DFT results

Crystal & Method & Remark & Result \\
\hline
gas-phase reaction CF3CHCHC(CF3)O → CF2CCHC(CF3)O + HF & ωB97M-V//PBE0-D3(BJ) & this method missed its lab check on main-group barriers & enthalpy of activation at 298 K for a single step 312.4 kJ/mol \\
gas-phase reaction SiMe3(StBu) → SiMe3(SH) + Me2C=CH2 & CCSD(T)//PBE0-D3(BJ) & not checked against measurements & ΔH‡ (298 K), one step 239.3 kJ/mol \\